First-principles data

the Sc-Li-Al-Ga compound Sc₄Li₂AlGa₃ [Amm2] was studied in GAM (remark: doubtful: it relaxed to a cell whose proportions differ from the given one's by over 8%), where its mean atomic volume equals 19.3 A^3/atom. Within rev-vdW-DF2, tungsten(IV) telluride [P6̄m2] is found to have a mean atomic volume of 27.4 A^3/atom.